Na$_{2}$KB$_{3}$O$_{6}$ [No. 15] by DFT-r2SCAN -> electronic permittivity 2.36, lowest optical vibration 72 cm⁻¹, highest vibration at Γ, with the longitudinal shift 1565 cm⁻¹, polar coupling factor 1/ε∞ − 1/ε0 0.296